DFT results

formula, space group, case, functional, remark, result
Cd2HgSSe2, #36, -, HISS+SOC, -, calculated smallest direct gap 1.464 eV
Cd4Hg4S7Te, #1, -, Stillinger-Weber (force field), -, shear modulus (Hill average) 29.39 GPa; Young's modulus (Hill average) 76.02 GPa; highest zone-centre vibration of the computed cell 362.3 cm⁻¹; energy of mixing from CdHgS2 and CdHgTe2 in the I-42d structure 15.08 meV/atom; Poisson's ratio (Hill average) 0.293; longitudinal speed of sound in a polycrystal 3.959 km/s
Ga3PtY3, #2, "Ge_Ga (next to 1 Ga and 3 Pt), 1 in 12", PET-OMAD-S (machine-learned potential), -, substitution energy -0.25 eV
BeHg3S4, #121, "(1 0 0) slab, 14.0 Å film", DFT (PBEsol), -, surface energy 0.57 J/m²
BaSrPdAl, R3m, -, r2SCAN+D3(BJ), -, calculated band gap 0.00 eV
Ni3Pt, #65, "neutral V_Ni (site 2 of 3), 32-atom cell, Ni-rich", r2SCAN+rVV10, doubtful: it includes the strain energy of another functional's geometry, formation energy 1.51 eV
AsScTe, #62, "(0 1 0) slab, 7.8 Å film", r2SCAN meta-GGA, -, ionization potential 4.80 eV
LiRuO3, C2/m, -, r2SCAN meta-GGA, -, formation energy -1.37 eV per atom